Simulation summary

When Al<sub>4</sub>GaNPAs<sub>3</sub> in Cm is calculated with DFT-r2SCAN, the m<sub>e</sub>* is 0.17 m_0.
When In4Ga2P3As3 in P3m1 is calculated with DFT-r2SCAN, the m<sub>e</sub>* is 0.05 m_0.
We ran DFT-r2SCAN on lanthanum tungsten nitride (LaWN<sub>3</sub>) in Pmc2<sub>1</sub> and found that its m<sub>e</sub>* is 0.35 m_0.
We ran WC on Ba<sub>2</sub>SrS<sub>3</sub> in P-3m1 and found that its m<sub>e</sub>* is 0.40 m_0.
When CoZnI<sub>3</sub>Br in P1 is calculated with DFT (LDA) (remark: doubtful: the gap is so narrow that the bands may be inverted), the m<sub>e</sub>* is 3.68 m_0.
When KBrF<sub>2</sub> in P6<sub>3</sub>/mmc is calculated with DFT (LDA), the m<sub>e</sub>* is 0.95 m_0.
When KNaPH in P3m1 is calculated with DFT-r2SCAN, the m<sub>e</sub>* is 0.31 m_0.
When InGa<sub>3</sub>AlN<sub>5</sub> in R3m is calculated with DFT-PBEsol, the m<sub>e</sub>* is 0.14 m_0.
When CaHg<sub>3</sub>F<sub>8</sub> in Pm-3m is calculated with DFT (LDA), the m<sub>e</sub>* is 0.37 m_0.
When CdZn<sub>3</sub>S<sub>2</sub>Se<sub>2</sub> in Amm2 is calculated with vdW-DF3-opt1, the m<sub>e</sub>* is 0.11 m_0.
When CsCu<sub>3</sub>Se<sub>2</sub> in P-3m1 is calculated with vdW-DF3-opt2, the m<sub>e</sub>* is 0.63 m_0.
We ran WC on ZnInAlSe<sub>3</sub>Te in P1 and found that its m<sub>e</sub>* is 0.14 m_0.
When CdY<sub>4</sub>Se<sub>7</sub> in Cm is calculated with mBEEF, the m<sub>e</sub>* is 0.65 m_0.
We ran DFT-r2SCAN on BeZn<sub>3</sub>S<sub>3</sub>Se in R3m and found that its m<sub>e</sub>* is 0.21 m_0.
When yttrium orthoaluminate (YAlO<sub>3</sub>) in P3m1 is calculated with DFT (LDA), the m<sub>e</sub>* is 0.39 m_0.
When BaZnOTe in P3m1 is calculated with DFT-HSE06, the m<sub>e</sub>* is 0.18 m_0.
When ZnCd<sub>2</sub>O<sub>3</sub> in Cmc2<sub>1</sub> is calculated with r2SCAN+rVV10, the m<sub>e</sub>* is 0.07 m_0.
We ran DFT-PBEsol on NaAg<sub>4</sub>Br<sub>5</sub> in I4/mmm and found that its m<sub>e</sub>* is 0.20 m_0.
We ran DFT-PBEsol on GaAl<sub>4</sub>N<sub>5</sub> in Imm2 (remark: doubtful) and found that its m<sub>e</sub>* is 0.37 m_0.
We ran TASK on Ga3Al3P4Sb2 in Pmm2 (remark: doubtful) and found that its m<sub>e</sub>* is 0.33 m_0.
We ran DFT (LDA) on CsZnBiF<sub>6</sub> in P312 and found that its m<sub>e</sub>* is 1.01 m_0.
We ran DFT-r2SCAN on Li<sub>3</sub>GaP<sub>2</sub>O<sub>8</sub> in C2/m and found that its m<sub>e</sub>* is 0.60 m_0.
We ran BLYP on CsSnH in Ama2 and found that its m<sub>e</sub>* is 0.16 m_0.
When TlGeSbBr<sub>6</sub> in P312 is calculated with WC (remark: doubtful), the m<sub>e</sub>* is 0.37 m_0.
When Ga<sub>2</sub>AlP<sub>2</sub>As in I-4m2 is calculated with DFT-r2SCAN (remark: doubtful), the m<sub>e</sub>* is 0.36 m_0.
We ran rMS-RPBEl on Au3AlGa2Se6 in C2/m and found that its m<sub>e</sub>* is 0.12 m_0.
When GaSc4N5 in I-4 is calculated with DFT-PBEsol, the m<sub>e</sub>* is 1.87 m_0.
We ran BEEF-vdW on Ba<sub>2</sub>Ga<sub>4</sub>TeSe<sub>7</sub> in Pm and found that its m<sub>e</sub>* is 0.38 m_0.
When CaCdF<sub>2</sub>Cl<sub>2</sub> in P2/m is calculated with HSE06+D3(BJ) (remark: doubtful: this method may have relaxed the cell to another structure than the given one), the m<sub>e</sub>* is 0.46 m_0.
When Al6AsN5 in P31m is calculated with DFT-PBEsol, the m<sub>e</sub>* is 0.26 m_0.
When La<sub>3</sub>O<sub>4</sub>At in P4/mmm is calculated with SG4, the m<sub>e</sub>* is 0.28 m_0.
When AgInGeTe4 in I-4 is calculated with DFT-PBEsol (remark: doubtful), the m<sub>e</sub>* is 0.11 m_0.